Simulation summary

BaPbTiNbO6 (space group I4/mmm); vdW-DF3-opt2; theoretical band gap 0.00 eV
Co3Ga2Al (space group P4/mmm); WC; theoretical band gap 0.00 eV
Be4HgTe5 (space group No. 119); DFT-r2SCAN; theoretical band gap 1.47 eV
CaF6Mo (space group No. 225); PBEsol+DMFT; theoretical band gap 1.50 eV